DFT results

CaOs2O6 (P-31m), temperature: 300, grain: 50 by Boltzmann equation in PET-MAD, on a structure that the potential relaxed and DFT didn't → share of the lattice thermal conductivity that is tunnelling between modes at 300 K by the Boltzmann equation in a learned potential 2.77 %, share of the heat-carrying phonons' scattering that is by four-phonon collisions at 300 K by the Boltzmann equation in a learned potential 6.8 %, free path beyond which half of the heat is carried at 300 K by the Boltzmann equation in a learned potential 19.6 nm, lattice thermal conductivity along a at 300 K by the Boltzmann equation in a learned potential 8.55 W/(m K), lattice thermal conductivity along b at 300 K by the Boltzmann equation in a learned potential 8.55 W/(m K), lattice thermal conductivity along c at 300 K by the Boltzmann equation in a learned potential 3.00 W/(m K)